DFT results

compound	space group	case	method	remark	result
ScYN2	C2	+2% equibiaxial strain in (010)	r2SCAN meta-GGA	-	energy relative to the unstrained cell 12.90 meV/atom; mean in-plane stress, positive in tension 7.912 GPa
Au3AlO6	C2/m	+1% [010] uniaxial strain, lateral dimensions fixed	GGA-PBEsol	-	energy relative to the unstrained cell 0.857 meV/atom; uniaxial stress, positive in tension 2.735 GPa
Cs2Te3	Cmc2_1	+1% [100] uniaxial strain	MACE-MPA-0 (machine-learned potential)	-	energy relative to the unstrained cell 0.168 meV/atom; uniaxial stress, positive in tension 0.112 GPa
WS3	Pm-3m	+1% [111] uniaxial strain	TM	doubtful: the k-mesh, or the interpolation on it, may be too coarse	energy relative to the unstrained cell 0.548 meV/atom; uniaxial stress, positive in tension 0.718 GPa
MoCs3O3H3	R3	+2% [1-100] uniaxial strain	MACE-MPA-0 (machine-learned potential)	doubtful: the cell's symmetry or starting geometry may have kept it from a lower structure	energy relative to the unstrained cell 0.851 meV/atom; uniaxial stress, positive in tension 0.627 GPa
Ga3Hf2	Cmcm	+1.5% [010] uniaxial strain	PET-OMat-S (machine-learned potential)	-	energy relative to the unstrained cell 1.143 meV/atom; uniaxial stress, positive in tension 1.642 GPa
SnPbTe2	P4/mmm	-2.25% equibiaxial strain in (001)	MS-PBEl	-	energy relative to the unstrained cell 13.77 meV/atom; mean in-plane stress, positive in tension -3.170 GPa
antiperovskite SnBa3O	-	+3.6% equibiaxial strain in (110)	DFT-LDA	-	energy relative to the unstrained cell 20.38 meV/atom; mean in-plane stress, positive in tension 3.029 GPa